DFT results

Rb2UO2Cl4·2H2O(1-10) surface in P-1, No. 2, terminated by O over H
functional: r²SCAN
tensile surface stress averaged over directions: 0.0 N/m

FeAl6(001) surface in Cmcm, No. 63, terminated by half a plane of Al over Al
functional: r²SCAN
tensile surface stress averaged over directions: 2.6 N/m

Y5Bi4Se(110) surface in I4/m, No. 87, terminated by YBi over Bi
functional: r2SCAN+rVV10
tensile surface stress averaged over directions: 1.1 N/m

BaFe2P2(001) surface in I4/mmm, No. 139, terminated by half a plane of Ba over P
functional: r²SCAN
tensile surface stress averaged over directions: 0.6 N/m

Cd3O2S in Cc, (010) surface, ending in CdO over S
functional: r²SCAN
tensile surface stress averaged over directions: 0.0 N/m

CaNi2As2(101) surface in I4/mmm, No. 139, terminated by As over Ni
functional: r²SCAN
tensile surface stress averaged over directions: 1.2 N/m

InV2O5(100) surface in Cmcm, No. 63, terminated by InV2O5 over InV2O5
functional: r²SCAN
tensile surface stress averaged over directions: 2.6 N/m

Sc2WMn3(001) surface in C2/m, No. 12, terminated by half a plane of Mn over Sc
functional: r²SCAN
tensile surface stress averaged over directions: 1.2 N/m

TmCoGa5 in P4/mmm, (112) surface, ending in 2 Ga over TmCoGa
functional: r²SCAN
tensile surface stress averaged over directions: 2.1 N/m

GdH3(10-11) surface in P63/mmc, No. 194, terminated by Gd over 2 H
functional: r²SCAN
tensile surface stress averaged over directions: 2.0 N/m

Ba4Zr3O10(001) surface in I4/mmm, No. 139, terminated by O over Ba
functional: r²SCAN
tensile surface stress averaged over directions: 1.3 N/m

CoGa2Al(001) surface in Cmcm, No. 63, terminated by Ga over CoAl
functional: r²SCAN
tensile surface stress averaged over directions: 1.9 N/m

InAlVF6(11-20) surface in P312, No. 149, terminated by F over F and F
functional: r2SCAN+U
tensile surface stress averaged over directions: 0.1 N/m

monoclinic Nb6C5(010) surface, terminated by half a plane of Nb2C over 2 C
functional: r²SCAN
tensile surface stress averaged over directions: 1.9 N/m

Co5Al4Si(001) surface in P4/mmm, No. 123, terminated by half a plane of Si over Co
functional: r²SCAN
tensile surface stress averaged over directions: 2.0 N/m

Ho5Sb3(10-11) surface in P63/mcm, No. 193, terminated by half a plane of Ho over Sb
functional: r2SCAN+rVV10
tensile surface stress averaged over directions: 1.2 N/m

TlTbSe2(0001) surface in R-3m, No. 166, terminated by half a plane of Tl over Se
functional: r2SCAN+rVV10
remark: 4f levels left out
tensile surface stress averaged over directions: 0.2 N/m

As2Se3(100) surface in Pnma, No. 62, terminated by Se over AsSe
functional: r2SCAN+rVV10
tensile surface stress averaged over directions: 0.3 N/m

ordered InSb0.5As0.5(112) surface in P-4m2, No. 115, terminated by In2SbAs over In2SbAs
functional: r2SCAN+rVV10
tensile surface stress averaged over directions: 0.5 N/m

Ca2As(101) surface in I4/mmm, No. 139, terminated by half a plane of Ca over Ca and As
functional: r2SCAN+rVV10
tensile surface stress averaged over directions: 0.8 N/m

ScFe6Sn6(10-11) surface in P6/mmm, No. 191, terminated by 2 Sn over 3 Fe
functional: r²SCAN
tensile surface stress averaged over directions: 2.1 N/m

La2ZnTiO6(10-1) surface in P21/c, No. 14, terminated by O over O and O
functional: r²SCAN
tensile surface stress averaged over directions: 2.4 N/m

Au5Sn in R32, (10-11) surface, ending in half a plane of Sn over Au
functional: r²SCAN
tensile surface stress averaged over directions: 0.9 N/m

Y2Ir5B4(010) surface in Fmmm, No. 69, terminated by half a plane of Y2Ir over 2 B
functional: r²SCAN
tensile surface stress averaged over directions: 1.4 N/m